Computed values

Compound & Symmetry & Case & Functional & Remark & Isotropic component of the phosphorus-31 hyperfine tensor [MHz] & Anisotropic part of the ³¹P hyperfine tensor, (A∥ − a_iso)/2 [MHz] \\
\hline
zinc-blende gallium phosphide & F-43m & gold-on-gallium substitution, charge +1, spin 3/2, about Td symmetry, nucleus: P with 4 Ga at 2.36 Å, 9.74 Å from the atom with the most spin, mean of 12 alike & r²SCAN on HSE06 geometries & the ground state is unsure; the isotropic part lacks core polarization & 4.03 & 1.16 \\